Formula & Symmetry & System & Method & Remark & Result \\
\hline
ScFe$_{6}$Ge$_{4}$ (scandium iron germanide) & R$\bar{3}$m, no. 166 & 120° spin structure & PBEsol & - & mean distance to the closest neighbouring atom 2.443 angstrom \\
LaRuMnSi2 & I-4m2 & - & HSE06 & doubtful: it includes the strain energy of another functional's geometry & E$_{f}$ -0.74 eV/atom \\
C$_{3}$H$_{12}$GaN & R3m, no. 160 & 8 GPa & r2SCAN+D3(BJ) & - & lowest zone-center optical phonon frequency (negative if imaginary) -258.3 cm-1 \\
Ta-Co compound TaCo & R$\bar{3}$m, no. 166 & - & vdW-DF-C09 & doubtful: it includes the strain energy of another functional's geometry & E$_{f}$ 0.22 eV/atom \\
Pr-Mn-Ti-Sn compound PrMnTiSn$_{2}$ & I$\bar{4}$m2, no. 119 & - & PBEsol+DMFT & - & largest persistent d-electron local moment in the paramagnet 2.854 μ_B; largest instantaneous d-electron local moment 3.225 μ_B \\
C14 PuOs$_{2}$ & - & shear strain of +0.75% between the [1$\bar{1}$00] and [11$\bar{2}$0] directions & r2SCAN & - & magnetic moment 1.36 μB/atom \\
Rh2NiAl4 & R-3m & -1.5% biaxial strain in the (0001) plane & PBEsol & - & cell volume per atom 13.9 Å3/atom \\
VNi2Al & P4/mmm & - & vdW-DF-cx & without LO-TO splitting & maximum zone-center phonon frequency (no LO-TO splitting) 333 cm-1 \\
YTiTaO$_{6}$ (yttrium titanium tantalum oxide) & P$\bar{3}$1c, no. 163 & - & SevenNet-l3i5 (machine-learned potential) & - & cell volume per atom 12.8 Å3/atom \\
Co$_{3}$Ga$_{2}$Ge$_{2}$ (cobalt gallium germanide) & R$\bar{3}$m, no. 166 & - & r2SCAN & - & cell volume per atom 12.7 Å3/atom \\
MgZn2SeTe2 & P3m1 & - & PBEsol & - & orientationally averaged effective hole mass (harmonic average) 0.243 m_e \\
Cd-Hf-Rh compound Cd$_{3}$HfRh$_{8}$ & P3m1, no. 156 & - & r2SCAN+rVV10+SOC & - & cell volume per atom 15.9 Å3/atom \\
NiAu3In & I4mm & at 5 GPa & r2SCAN & - & relative volume variation -3.359 % \\
Zn$_{3}$STe$_{2}$ & P3m1, no. 156 & - & PBEsol & - & second-order elastic constant C$_{33}$ 112.1 GPa; second-order elastic constant C$_{44}$ 20.62 GPa; VRH Poisson's ratio 0.306; polycrystalline P-wave velocity 4.072 km/s; transverse sound velocity v$_{t}$ of the polycrystalline aggregate 2.151 km/s; Debye temperature (elastic) 244.9 K \\
Pt$_{2}$FeNi$_{2}$Si$_{2}$ (platinum iron nickel silicide) & C2/m, no. 12 & UUD spin structure & LDA & - & magnetic moment 0.08 μB/atom \\
La-Cu-Zn compound La$_{3}$Cu$_{2}$Zn$_{4}$ & C2/m, no. 12 & - & HSE06 & - & D(E) averaged from about 0.2 eV below to about 0.2 eV above E$_{F}$ 0.673 states/eV per atom \\